Task: estimate the r²SCAN result for FePdPt₂ (P4/mmm).
Answer: volume-normalised absorption cross-section of a small spherical particle in water over 400–700 nm 12 μm²/μm³ and volume-normalised absorption cross-section of a small spherical particle in water over 700–1350 nm 3.1 μm²/μm³

Q: What does r2SCAN with spin–orbit coupling give for Ba₄AlNbO₈ (P2₁/c)?
A: The r²SCAN bandgap including SOC is 3.48 eV.